DFT results

Compound	Space group	Case	Functional	Remark	Result
Mn₄WNb	P-3m1	-	vdW-DF3-opt1	doubtful: the average over energy may be far from the value at the Fermi level itself, and can even change the other way	DOS near EF (about ±0.4 eV) 1.387 states/eV per atom
Al₅N₃PAs	Imm2	-	AM05	-	DOS near EF (about ±0.4 eV) 0.057 states/eV per atom
Cd₇Se₆Te	C2/m	-	LDA	-	DOS near EF (about ±0.4 eV) 0.297 states/eV per atom
RuP	Pnma	-	optB88-vdW	-	DOS near EF (about ±0.4 eV) 0.469 states/eV per atom
TiHf2VO8	C222	+2% biaxial strain in the (100) plane	WC	-	DOS near EF (about ±0.4 eV) 0.274 states/eV per atom; spin polarization P close to the Fermi level 94.97 %; largest on-site spin moment 0.929 μ_B
Ir₇Ni₂Fe₂Mn	Cmm2	-	GGA-PBEsol	-	DOS near EF (about ±0.4 eV) 1.145 states/eV per atom; spin polarization P close to the Fermi level 2.93 %; largest on-site spin moment 2.361 μ_B
Cu3W13	Amm2	-	TM	-	DOS near EF (about ±0.4 eV) 0.704 states/eV per atom
GeSi10C5	P3m1	at 16 GPa	GFN1-xTB (tight binding)	-	DOS near EF (about ±0.4 eV) 0.269 states/eV per atom
Sn₆Cu₃Ag₂Pd	P3m1	+1% uniaxial strain along [0001]	r²SCAN	-	DOS near EF (about ±0.4 eV) 0.348 states/eV per atom; energy relative to the unstrained structure 0.617 meV atom⁻¹; uniaxial stress (+ tensile, − compressive) 1.091 GPa
Mo₁₅Ta	Pm-3m	-	HSE	-	DOS near EF (about ±0.4 eV) 0.448 states/eV per atom
As₂Ir₂O₇	Fd-3m	-	LDA	-	DOS near EF (about ±0.4 eV) 0.308 states/eV per atom
Ni₁₅CoFe₄	P4/mmm	-3% uniaxial strain along [110]	HSE	-	DOS near EF (about ±0.4 eV) 0.260 states/eV per atom; spin polarization P close to the Fermi level -23.05 %; largest on-site spin moment 3.486 μ_B